Calculations on an N dangling bond (backed by three Ga) with O in place of the N near the interface of Si3N4 on the polar faces of Al0.25Ga0.75N (1.0 Å into the Al0.25Ga0.75N from interface 2, the N face, (000-1), of Al0.25Ga0.75N against Si3N4) with HSE (remark: one site in one model; not checked against measurements) yield a passivation ΔE referenced to molecular O2 and N2, midgap Fermi level of Al0.25Ga0.75N, negative if exothermic of -4.00 eV.